DFT results

Task: estimate the SG4 result for the Al-Nb-Mo compound AlNb<sub>2</sub>Mo<sub>3</sub> (P2/m).
Answer: DOS within ~0.4 eV of E<sub>F</sub> 0.833 states/eV per atom

Q: What does PBEsol give for barium strontium nickel silicide (BaSr<sub>3</sub>Ni<sub>4</sub>Si<sub>4</sub>) (I4mm)?
A: The DOS within ~0.4 eV of E<sub>F</sub> is 0.691 states/eV per atom, the G<sub>Hill</sub> is 20.03 GPa, the modulus of elasticity (Hill average) is 48.67 GPa, the ω<sub>max</sub>(Γ) of the simulation cell is 360.7 cm⁻¹, the mixing energy relative to BaNiSi and SrNiSi in the P4/nmm structure is -0.062 meV atom⁻¹ and the ν<sub>VRH</sub> is 0.215.

Q: What does optB86b-vdW give for Y<sub>6</sub>P<sub>3</sub>TeS<sub>2</sub> (C2/m) (sheared by +3.38% between the [100] and [010] axes)?
A: The DOS within ~0.4 eV of E<sub>F</sub> is 0.346 states/eV per atom.

Q: What does HSE06 give for FeBe3 (P4/mmm) (-1.6% uniaxial strain along [110]) (remark: not the ground state; doubtful: it relaxed to a cell whose proportions differ from the given one's by over 8%)?
A: The DOS within ~0.4 eV of E<sub>F</sub> is 0.241 states/eV per atom, the ω<sub>max</sub>(Γ) of the simulation cell is 598.1 cm⁻¹, the maximum local spin moment is 2.346 μ_B, the E<sub>strain</sub> is 1.560 meV atom⁻¹ and the axial stress under uniaxial loading (tensile positive) is -3.670 GPa.

Q: What does LDA give for Cr3Si-type Nb<sub>3</sub>Pt?
A: The DOS within ~0.4 eV of E<sub>F</sub> is 1.072 states/eV per atom.

Q: What does TM give for HfNbSi<sub>2</sub>O<sub>7</sub> (C2)?
A: The DOS within ~0.4 eV of E<sub>F</sub> is 0.297 states/eV per atom.

Q: What does rev-vdW-DF2 give for the Ru-Rh-Sn compound Ru<sub>3</sub>RhSn<sub>8</sub> (P422) (biaxially strained by -1% in the (100) plane)?
A: The DOS within ~0.4 eV of E<sub>F</sub> is 0.561 states/eV per atom.

Task: estimate the BEEF-vdW result for Sn<sub>4</sub>Te<sub>5</sub>Se<sub>3</sub> (P3m1).
Answer: DOS within ~0.4 eV of E<sub>F</sub> 0.588 states/eV per atom

Q: What does BEEF-vdW give for SnPbGe7Si (Cm)?
A: The DOS within ~0.4 eV of E<sub>F</sub> is 0.104 states/eV per atom.

Task: estimate the WC result for zinc tantalum selenide (ZnTa<sub>2</sub>Se<sub>6</sub>) (P4<sub>2</sub>/mnm).
Answer: DOS within ~0.4 eV of E<sub>F</sub> 0.349 states/eV per atom

Q: What does HSE06 give for SnSi<sub>4</sub>GeC<sub>4</sub> (Cm)?
A: The DOS within ~0.4 eV of E<sub>F</sub> is 0.075 states/eV per atom and the mixing energy relative to SnSi<sub>4</sub>Ge<sub>5</sub> and SnSi<sub>4</sub>C<sub>5</sub> in the Imm2 structure is 216.8 meV atom⁻¹.

Task: estimate the HSE06 result for barium strontium magnesium germanide (BaSrMg<sub>2</sub>Ge<sub>2</sub>) (P4mm).
Answer: DOS within ~0.4 eV of E<sub>F</sub> 0.068 states/eV per atom

Q: What does PBEsol give for Sc3Bi2S (C2/m)?
A: The DOS within ~0.4 eV of E<sub>F</sub> is 0.473 states/eV per atom and the ω<sub>max</sub>(Γ) of the simulation cell is 299.0 cm⁻¹.

Task: estimate the PBEsol result for the Sn-Pb compound SnPb<sub>3</sub> (Pm-3m).
Answer: DOS within ~0.4 eV of E<sub>F</sub> 0.484 states/eV per atom, G<sub>Hill</sub> 12.74 GPa, modulus of elasticity (Hill average) 35.21 GPa, ω<sub>max</sub>(Γ) of the simulation cell 74.49 cm⁻¹, ν<sub>VRH</sub> 0.382 and longitudinal acoustic velocity (polycrystalline average) 2.513 km/s

Q: What does PBEsol give for scandium telluride (ScTe<sub>2</sub>) (C2/m)?
A: The DOS within ~0.4 eV of E<sub>F</sub> is 0.364 states/eV per atom.

Task: estimate the rev-vdW-DF2 result for In<sub>5</sub>AlN<sub>3</sub>As<sub>3</sub> (P3m1).
Answer: DOS within ~0.4 eV of E<sub>F</sub> 0.110 states/eV per atom

Task: estimate the rVV10 result for niobium tungsten sulfide (NbW<sub>3</sub>S<sub>8</sub>) (C2/m).
Answer: DOS within ~0.4 eV of E<sub>F</sub> 0.444 states/eV per atom, G<sub>Hill</sub> 30.91 GPa, modulus of elasticity (Hill average) 76.89 GPa, ω<sub>max</sub>(Γ) of the simulation cell 375.1 cm⁻¹ and ν<sub>VRH</sub> 0.244

Task: estimate the r2SCAN+D3(BJ) result for HfTi<sub>3</sub>S<sub>3</sub>Se<sub>5</sub> (P3m1).
Answer: DOS within ~0.4 eV of E<sub>F</sub> 0.238 states/eV per atom, G<sub>Hill</sub> 26.78 GPa, modulus of elasticity (Hill average) 65.14 GPa, c<sub>11</sub> 132.1 GPa, c<sub>12</sub> 27.94 GPa and c<sub>13</sub> 10.06 GPa

Task: estimate the r2SCAN+rVV10 result for V2Ni5Pd (I4/mmm).
Answer: DOS within ~0.4 eV of E<sub>F</sub> 0.930 states/eV per atom, spin polarization near the Fermi level 77.56 %, maximum local spin moment 1.208 μ_B and mixing energy relative to VPd<sub>3</sub> and VNi<sub>3</sub> in the Pm-3m structure 45.34 meV atom⁻¹

Task: estimate the PBEsol result for zirconium titanium nitride (ZrTi<sub>3</sub>N<sub>2</sub>) (Imma) (external pressure of 4 GPa).
Answer: DOS within ~0.4 eV of E<sub>F</sub> 0.524 states/eV per atom

Task: estimate the rev-vdW-DF2 result for monoclinic W2Re2TeSSe6 (#6).
Answer: DOS within ~0.4 eV of E<sub>F</sub> 0.384 states/eV per atom

Q: What does PBEsol give for the Fe-Mo-Al compound FeMoAl (P-3m1) (remark: not the ground state)?
A: The DOS within ~0.4 eV of E<sub>F</sub> is 0.739 states/eV per atom, the spin polarization near the Fermi level is 22.52 %, the G<sub>Hill</sub> is 67.15 GPa, the modulus of elasticity (Hill average) is 180.8 GPa, the c<sub>11</sub> is 339.4 GPa and the c<sub>12</sub> is 153.1 GPa.

Q: What does PBEsol give for iron cobalt nickel silicide (Fe<sub>6</sub>Co<sub>2</sub>NiSi<sub>3</sub>) (Imm2)?
A: The DOS within ~0.4 eV of E<sub>F</sub> is 0.659 states/eV per atom, the spin polarization near the Fermi level is -16.84 %, the G<sub>Hill</sub> is 97.55 GPa, the modulus of elasticity (Hill average) is 256.6 GPa, the ω<sub>max</sub>(Γ) of the simulation cell is 353.3 cm⁻¹ and the maximum local spin moment is 2.608 μ_B.

Q: What does r2SCAN+rVV10 give for Ta6Cr2MoCo3 (Immm)?
A: The DOS within ~0.4 eV of E<sub>F</sub> is 0.548 states/eV per atom, the spin polarization near the Fermi level is 44.06 % and the maximum local spin moment is 1.398 μ_B.